Calculated properties

Within r2SCAN, CaMg2Au4 (I4/mmm) is found to have a width of the hyperbolic region of 0.00 eV and an interband ε_2 averaged over 800–2500 nm of 29.
AgCuBa2 (Amm2, orthorhombic) was studied in r2SCAN, where its width of the hyperbolic region equals 0.00 eV and its interband ε_2 averaged over 800–2500 nm equals 25.